First-principles data

| crystal | system | functional | remark | activation barrier (from the adsorbed state) [eV] | transition-state energy (relative to the separated reactants) [eV] |
|---|---|---|---|---|---|
| a-HfO2 with an OH site density of 6.7 sites/nm² | reaction tBuCOOH → O2CtBu* + H* (by O-H scission; tBuCOOH = pivalic acid), surface cell area 1.19 nm² | HSE06-D3(BJ)//r2SCAN+rVV10 | r2SCAN+rVV10 missed its lab check on barriers; a lower path may exist; an unconfirmed saddle; one patch of a glass that a learned potential made; other bonds change too | 0.16 | -1.46 |